DFT results

HSE06 predicts that the (010) surface of CuZn3Ga [Cmcm] (23.0 Å thick film) has a DOS near E_F (about ±0.2 eV) of 0.223 states/eV per atom.
rVV10 predicts that MoTlOI4 [C2] (remark: not the ground state) has a Voigt–Reuss–Hill shear modulus of 10.85 GPa, an isotropic Young's modulus in the Voigt–Reuss–Hill (VRH) scheme of 27.32 GPa, a maximum atom-resolved spin moment of 0.455 μ_B and a Voigt-Reuss-Hill Poisson ratio ν_VRH of 0.259.